## gas-phase reaction NbBr3 → NbBr2 + Br
r2SCAN-D4//PBE0-D3(BJ) results
remark: not checked against measurements
bond dissociation enthalpy at 298 K: 363.8 kJ/mol

## amorphous phase of Al2O3, one Ar atom, at one cell's bottleneck, centred 2.03 Å from the nearest atom of the undisturbed glass, closest contact Ar to Al 2.37 Å
rev-vdW-DF2 on r2SCAN+rVV10 geometries results
remark: not checked against measurements; a learned potential made the glass; bonds of the glass change; the gas only turns or shifts at the saddle
overall permeation barrier along the optimal minimum-energy path (MEP) through the glass, referenced to the isolated gas species: 4.74 eV
overall diffusion barrier along the optimal minimum-energy path (MEP) through the glass, referenced to the lowest-energy site: 2.85 eV

## delta-tantalum nitride (Fm-3m)
r2SCAN with spin–orbit coupling results
remark: not checked against measurements; the lattice has imaginary phonons at 295 K in one or more functionals
resistivity–mean free path product, constant-λ approximation: 4.92 ×10⁻¹⁶ Ω m²

## zincblende indium phosphide (F-43m), Zr-on-In substitution, charge +1, atom: In with 4 P at 2.55 to 2.60 Å, 4.2 Å from the defect
r²SCAN results
In Bader charge q (ground state): 0.82 e
defect-induced change in the Bader charge on indium: 0.00 e

## clean W(110), reaction HfCp(NMe2)3 → C11H22HfN3* + H* (by C-H scission; HfCp(NMe2)3 = (cyclopentadienyl)tris(dimethylamido)hafnium) at a full inhibitor layer of hexanethiol (bound by HexSH → C6H13S* + ½ H2; 6.1 per nm²), less one molecule per cell,, 1.48 nm² cell, gas at 10 Pa
transition-state theory on optB88-vdW//r2SCAN+rVV10 results
remark: not checked against measurements; from a constrained structure, not a true saddle; the inhibitors move aside, over an unknown barrier; the reference layer relaxed to a lower form; with estimated vibrations
Arrhenius activation energy for reaction from the adsorbed state (250 °C): 6.05 eV
log10(k/s⁻¹) from the adsorbed state at 250 °C: -50.1
log10 γ (γ = reaction probability per collision) at 250 °C: -60.3

## clean Mo(110) vs. a-Si3N4 bearing 4.3 NH2/nm² and 4.3 NH/nm², initial uptake of Mo(CO)6 after the inhibitor ethanol (100 Pa; a full layer wherever it stays), precursor at 10 Pa
transition-state theory on rev-vdW-DF2//r2SCAN+rVV10 (no better than guessing on published processes) results
remark: this method missed its lab check on sticking probabilities; first steps on ideal surfaces, not a film's selectivity; one patch of a glass that a learned potential made; the slab has a lower form; this approach missed its lab check on selectivity; uptake on Mo(110) is rough; uptake on Si3N4 is rough
log10 of the Mo(110)/Si3N4 uptake rate ratio at 150 °C: -14.7
log10 of the Mo(110)/Si3N4 uptake rate ratio at 250 °C: -12.4
log10 of the Mo(110)/Si3N4 uptake rate ratio at 350 °C: -10.9

## AsOI⁺ + O + 2e⁻ channel in electron ionization of gaseous AsO2I
B2GP-PLYP-D3(BJ)//ωB97X-D3(BJ) results
remark: not checked against measurements
0 K thermochemical threshold energy: 12.41 eV

## amorphous In-Ga-Zn-O (In:Ga:Zn = 1:3:2), 24 Zn atoms, defect-free, quenched sample 1
LAK on r2SCAN geometries results
remark: such values missed their lab check; a learned potential made the glass
absolute zinc-67 quadrupolar coupling C_Q averaged over all zinc atoms: 21.7 MHz
mean abs(C_Q) of ⁶⁷Zn (19 sites, Zn–O CN = 4): 22.5 MHz
mean abs(C_Q) of ⁶⁷Zn (5 sites, Zn–O CN = 5): 18.8 MHz

## low-density a-InGaZnO4 model with ρ = 5.53 g·cm⁻³, In atom (bonded to 4 O and 1 H; to 5 O without the defect; 1.91 Å from the defect) at an O vacancy holding two H (charge +2; as one H on metal and a hydroxyl; the missing O was bonded to 1 In, 1 Ga and 1 Zn; nearest metals Zn at 1.9 Å, In at 2.1 Å, Ga at 2.7 Å, Zn at 3.4 Å and Zn at 3.4 Å)
r²SCAN results
remark: such values missed their lab check, which had only other elements; a learned potential made the glass
¹¹⁵In NMR quadrupolar coupling parameter C_Q: 259 MHz
electric field gradient asymmetry parameter: 0.54

## clean Ru(0001), ordered monolayer of the thiol C11H24OS (R-SH → RS* + ½ H2, R = 11-hydroxyundecyl)
r2SCAN+rVV10 on rev-vdW-DF2 geometries results
remark: not checked against measurements; a small difference, which magnifies errors
differential reaction energy per molecule from 3.97 to 4.54 molecules/nm² (negative = favorable): -3.2 eV
differential reaction energy per molecule from 4.54 to 5.29 molecules/nm² (negative = favorable): -2.5 eV

## wurtzite GaN with Sc on 16.7% of the cation sites, stress-free, one quasi-random Ga40Sc8N48 cell
DFT-LDA results
remark: not checked against measurements
κ⊥ (static, perpendicular to c, fixed strain): 10.36
εzz (static, z ∥ c) at constant strain: 11.94

## gaseous MoBr3⁺, cation of: molybdenum tribromide
ωB97M-V//ωB97X-D3(BJ) results
2S+1 (ground state): 3

## amorphous Ga-Zn mixed oxide with a molar Ga-to-Zn ratio of 1:2, O atom (bonded to 4 Zn; 3.34 Å from the defect) at an O vacancy (charge +2; the missing O was bonded to 1 Ga and 3 Zn; nearest metals Ga at 2.1 Å, Zn at 2.2 Å, Zn at 2.4 Å, Zn at 3.1 Å and Zn at 3.1 Å)
r²SCAN results
remark: such values missed their lab check; a learned potential made the glass
oxygen-17 quadrupolar coupling C_Q: 3.42 MHz
electric field gradient asymmetry parameter: 0.60

## surface reaction SiH2I2* → SiH2I* + I* on the Si-terminated PtSi(011) surface (axes b < a < c)
rev-vdW-DF2 results
length of the breaking Si-I bond in the transition state: 2.72 Å
magnitude of the TS imaginary frequency with the slab atoms held fixed: 106 1/cm
net adsorbate charge at the transition state from Bader analysis: 0.03 e
zero-point energy correction to the forward activation energy: -0.04 eV

## clean (001)-oriented monoclinic HfO2 surface, Cl atom (bonded to Hf of the surface) of reacted MoO2Cl2 (split into ClMoO2 (on Hf and O) and Cl (on Hf)), coverage 0.95 per nm²
r2SCAN+rVV10 results
remark: the surface is metastable, as it has a lower form; other products may be lower
Cl–Hf(surf) bond length: 2.36 Å
z coordinate relative to the highest non-hydrogen atom of the slab without adsorbate: 1.7 Å

## GaN(0001) with a mixed termination of 75% Ga–OH and 25% Ga–H2O, etch step *Ga + *OH + HF(g) → *Ga-F + H2O(g) (HF turning OH into H2O), 1.05 nm² cell
r2SCAN+rVV10 results
remark: not checked against measurements; a higher saddle may lie on the way; the polar slab has an unscreened field; the saddle covers only a later part of the step; the surface is metastable, as it has a lower form
ΔE‡ relative to the initial state: 0.28 eV
apparent activation barrier relative to the separated reactants: -0.70 eV
effective activation energy Ea,eff (largest uphill climb from any state to a later one, desorption included): 0.68 eV

## AlI + I channel of gas-phase AlI2 dissociation
CCSD(T)//ωB97X-D3(BJ) results
remark: not checked against measurements
bond cleavage energy at 0 K: 1.58 eV

## an isolated pair of neutral C and P atoms, lowest electronic state found, classical scattering by the repulsive part of the potential, by centre-of-mass energy
scalar-relativistic PBE0 results
remark: not checked against measurements
cross section for momentum transfer at an energy of 100 eV: 1.92 Å²
cross section for momentum transfer at an energy of 300 eV: 0.951 Å²
cross section for momentum transfer at an energy of 1000 eV: 0.391 Å²
cross section for momentum transfer at an energy of 3000 eV: 0.145 Å²

## free pair of neutral chlorine and thallium atoms, lowest electronic state found, classical scattering by the repulsive part of the potential, by centre-of-mass energy
scalar-relativistic CCSD(T) results
remark: not checked against measurements
cross section for momentum transfer at an energy of 100 eV: 4.52 Å²
cross section for momentum transfer at an energy of 300 eV: 2.78 Å²
cross section for momentum transfer at an energy of 1000 eV: 1.51 Å²

## amorphous In-Ga-Zn-O (In:Ga:Zn = 1:1:2), O atom (bonded to 1 In, 1 Ga and 2 Zn; 3.20 Å from the defect) at an O vacancy holding one H (charge +1; as H on metal; the missing O was bonded to 1 In, 1 Ga and 2 Zn; nearest metals In at 2.0 Å, Zn at 2.3 Å, Zn at 2.4 Å, Ga at 2.7 Å and Zn at 3.5 Å)
HSE06 on r2SCAN geometries results
remark: such values missed their lab check; a learned potential made the glass; includes a lasting rearrangement of the glass
oxygen-17 quadrupolar coupling C_Q: 3.24 MHz

## amorphous Ga-Zn mixed oxide with a molar Ga-to-Zn ratio of 1:5, O atom (bonded to 2 Ga and 1 Zn; 3.72 Å from the defect) at an O vacancy (charge +2; the missing O was bonded to 4 Zn; nearest metals Zn at 2.3 Å, Zn at 2.7 Å, Zn at 2.8 Å, Zn at 3.4 Å and Zn at 3.7 Å)
r²SCAN results
remark: not checked against measurements; a learned potential made the glass; without the cell's charged background, about 0.2 eV higher per unit of positive charge; with the core hole its sign may differ
initial-state O 1s core-level binding energy shift relative to the O average in the defect-free film: 0.20 eV
change in the atom's initial-state O 1s binding energy on introducing the defect: -0.02 eV

## NaCl-type AlN with 4.17% Be and 4.17% Hf substitution on the cation sublattice, stress-free, one quasi-random Al44Be2Hf2N48 cell
DFT-LDA results
remark: not checked against measurements
lattice parameter a: 4.039 Å

## diamond cubic silicon, In substitutional next to a B substitutional, charge -1, C3v symmetry, local vibrational mode: the only one, 2-fold degenerate
r²SCAN results
¹¹B→¹⁰B isotope shift of the harmonic frequency for the defect's B atom: 25.7 1/cm

## gaseous [GaF]2
PBE0-D3(BJ) results
Ga-L bond length (L bound through F): 2.018 Å
IAO partial charge of the central Ga atom: 0.55 e
QTAIM charge on the central Ga: 0.81 e
separation of the two central atoms: 3.177 Å

## otherwise unpassivated GaAs(110) surface, reaction PH2* → PH* + H* (decomposition of an adsorbed fragment; the group's H moves to a surface As atom that is three or more bonds from its site, and its P atom bonds to a surface Ga atom that is two bonds from its site) at two bonded surface atoms (Ga-PH2 and As-H), 1.35 nm² cell
RPBE//r2SCAN+rVV10 results
remark: not checked against measurements
reaction energy, E(products) − E(reactants): 1.34 eV
ΔEr to the product at the lowest-energy site found: 0.58 eV

## F-decorated Si dangling-bond defect (two Si-Si back bonds, one Si-O back bond) close to the Si(001)-Al2O3 interface, 0.6 Å into the Si from interface 2, the lower (001) face of Si against Al2O3
r²SCAN results
remark: one site in one model; the site was built around H, so may be tight; a lower structure may be missing; not checked against measurements
fluorine binding energy (positive when bound, relative to the free atom) for a charge-conserving reaction at q = 0: 6.17 eV
F binding energy with respect to the isolated atom, Fermi energy at the valence-band edge of Si (positive if binding is favourable): 6.17 eV
fluorine binding energy referenced to the free atom for a Fermi level in the middle of the silicon band gap (positive when bound): 6.08 eV
Eb vs. free F atom (EF = EC of Si, positive if bound): 5.70 eV

## CO adsorbed on chlorinated rutile TiO2(110) with 2.6 terminal and 2.6 bridging Cl per nm², coverage 0.87 per nm², intact
HSE06-D3//r2SCAN+rVV10 results
remark: not checked against measurements; depends on the slab's thickness
adsorption energy E_ads (negative = exothermic): -0.60 eV

## dissociative electron attachment to gas-phase RhCl2(OH) yielding RhCl(OH)⁻ + Cl
ωB97M-V//ωB97X-D3(BJ) results
remark: not checked against measurements; a ground state's spin is unsure
0 K thermochemical threshold energy: -0.38 eV

## amorphous In-Zn oxide (In:Zn = 2:1), O atom (bonded to 3 In; 2.70 Å from the defect) at an O vacancy holding one H (charge +1; as H on metal; the missing O was bonded to 4 In; nearest metals In at 2.1 Å, In at 2.2 Å, In at 2.6 Å, In at 3.0 Å and In at 3.5 Å)
r²SCAN results
remark: not checked against measurements; a learned potential made the glass; without the cell's charged background, about 0.2 eV higher per unit of positive charge; with the core hole its sign may differ
initial-state O 1s core-level binding energy shift relative to the O average in the defect-free film: -0.04 eV
change in the atom's initial-state O 1s binding energy on introducing the defect: 0.15 eV

## acetylacetone (enol) adsorbed on fluorinated rutile SnO2(110), with 4.7 terminal F and 4.7 bridging F per nm², coverage 0.78 per nm², intact
HSE06-D3//r2SCAN+rVV10 results
remark: not checked against measurements; depends on the slab's thickness
adsorption energy E_ads (negative = exothermic): -0.86 eV

## aqueous conversion of [Ce(NH3)(OH)(H2O)7]³⁺ (capped square antiprismatic, singlet) to [Ce(NH3)(OH)(H2O)6]³⁺ (dodecahedral, singlet), balanced by liquid water
ωB97M-V/SMD//B3LYP-D4 with 12 explicit outer waters and a learned potential's vibrations results
remark: not checked against measurements; unsure by about 10 kJ/mol
ΔG° at 25 °C: 28.0 kJ/mol

## m-ZrO2 (111) slab in vacuum (P21/c, 5 cation layers), in-plane lattice relaxed, with areas as cut, bare
r2SCAN+rVV10 results
remark: not checked against measurements; rough
triplet energy relative to the singlet: 4.5 eV